Simulation summary

OFR2 predicts that Hf substituting for Cu in La2Cu2O5 [Pbam] (1 in 8) (remark: doubtful: it includes the strain energy of another functional's geometry) has a substitution energy of -6.37 eV.
optB88-vdW gives the Hᵢ× defect in chromium triiodide [P-31m] (24-atom supercell, Cr-rich conditions) (remark: doubtful: it includes the strain energy of another functional's geometry) a formation energy of 1.05 eV.
r²SCAN predicts that the V_Ag× defect in Sc₄AgCu₂Zn [R-3m] (relative to the pure elements, supercell of 32 atoms) has a formation energy of 1.15 eV.
MACE-MPA-0 (machine-learned potential) gives CaAu₄Al₈ [I4/mmm] an elastic constant C44 of 23.64 GPa, a highest zone-centre vibration of the computed cell of 362.7 cm⁻¹, a Poisson's ratio (Hill average) of 0.357, a longitudinal speed of sound in a polycrystal of 4.326 km/s, a transverse speed of sound in a polycrystal of 2.040 km/s and an elastic Debye temperature of 261.7 K.
PET-OMAD-S (machine-learned potential) gives HfTe [P4/nmm] (remark: doubtful: it includes the strain energy of another functional's geometry) a formation energy of -0.79 eV per atom.
HSE gives the (001) facet of gallium(II) sulfide [Pnnm] (10.9 Å slab) an electron affinity of 3.75 eV.
GGA-PBEsol predicts that Rb substituting for K in K2SrCd2O4 [C2/m] (1 in 6) has a theoretical widest gap near the Fermi level of 1.433 eV and a theoretical gap between filled and empty levels of 1.433 eV.
r2SCAN+D3(BJ) gives the Ag_Zr defect in zirconium trisulfide [P2₁/m] (with 12.5% silver) a net spin moment of the cell of 1 μB and a largest spin moment on one atom of 0.172 μB.